Formula; Symmetry; Case; Theory; Remark; Result
Ca2SSe; R-3m; +1.5% biaxial strain in the (0001) plane; DFT-PBEsol; -; εs 12.3
Co2Ni; P-3m1; -; DFT-r2SCAN; -; magnetization M 1.44 μ_B/atom
Mg2LaZnP3; P6_3/mmc; -; DFT-HSE06; without LO-TO splitting; highest-frequency Γ mode without LO–TO splitting 424 cm^-1
rhombohedral bismuth(III) selenide; R-3m; -1.2% axial strain in the [11-20] direction; rVV10; -; minimum optical phonon frequency ω_min at the Γ point (imaginary modes negative) 39.48 cm^-1